Calculated properties

amorphous HfO₂ with 6.7 F atoms/nm², surface Hf atom (bonded to 6 O, and to F of the adsorbate; 4.0 Å below the adsorbate-free surface's top heavy atom) beside reacted ClF3 (split into ClF2 (on Hf) and F (on Hf)), adsorption density 0.84 nm⁻²
functional: r²SCAN on r²SCAN+rVV10 geometries
remark: one small patch, and a learned potential made the glass; the surface is metastable, as it has a lower form; other products may be lower
ground-state Bader charge of Hf: 2.62 e
Bader charge on core-ionised Hf, counting the hole's positive charge: 2.77 e